DFT results

crystal & space group & case & method & remark & result \\
\hline
WSi2 & I4/mmm & Pd migration by the vacancy mechanism, on W's site, paired with a vacancy of W & r²SCAN & this method missed its lab check; may not be converged with the cell's size; an upper bound & diffusion activation energy at constant vacancy concentration 6.58 eV \\
bare Al(111) & - & C atom (in C6H7; bonded to 3 C, and to Al of the surface) of reacted Pt(MeCp)Me3 (split into C3H9Pt (on Al) and C6H7 (on Al)), coverage 0.91 per nm² & PBEsol ΔSCF on r2SCAN+rVV10 geometries & not checked against measurements; other products may be lower; a charge-transfer final state, so the main line may lie higher & core-level C 1s binding-energy shift (relative to C bonded to 3 C and Pt in gaseous Pt(MeCp)Me3, after adding the adsorbate-free surface's work function) -1.38 eV \\
4H-carborundum & P6$_{3}$mc & (Cl$_{C}$–P$_{Si}$) defect complex, 4H polytype, charge +2, on the C site with 4 Si at 1.89 Å and the Si site with 4 C at 1.89 to 1.90 Å, atom: P with 3 C at 1.80 to 1.81 Å and 2 Si at 2.42 to 2.44 Å, part of the defect & PBEsol ΔSCF on r2SCAN geometries & such values missed their lab check, which had only other elements & ΔE$_{B}$(P 2p) relative to P_Si (q = +1) -1.43 eV \\
amorphous-phase In$_{2}$O$_{3}$ & - & one H2 molecule, at one cell's bottleneck, in a ring of 4 In and 4 O atoms, centred 1.74 Å from the nearest atom of the undisturbed glass, closest contact H to O 1.67 Å & rev-vdW-DF2 on r2SCAN+rVV10 geometries & not checked against measurements; a learned potential made the glass; bonds of the glass change; for the intact gas, which may also react with the glass & permeation energy barrier ΔE$_{perm}$ (top of the easiest pathway through the glass, with the free gas as zero) 2.07 eV; migration energy E$_{m}$ (deepest site to the peak of the lowest-barrier path across the glass) 2.09 eV \\